{"formula": "hexagonal GaNb2Ti2C3", "sg": "P63/mmc", "xc": "r2SCAN", "calculated energy band gap [eV]": 0.00}
{"formula": "C6H6N2S", "sg": "P21/c", "xc": "r2SCAN+rVV10", "effective mass of holes in the a direction [m_0]": 3.5, "hole effective mass along [010] [m_0]": 21}